Computed values

triclinic Hg4SbCl5 [P1, no. 1] by an independent-particle absorption spectrum (r²SCAN+rVV10, shifted to HSE06's gap) -> birefringence at 589 nm 2.513, refractive index at 589 nm 3.41, calculated height of the onset of absorption above the band gap 0.04 eV
delafossite SmCuO2 by DFT (r2SCAN) (remark: 4f moments left out) -> net magnetic moment 0.0 μB per atom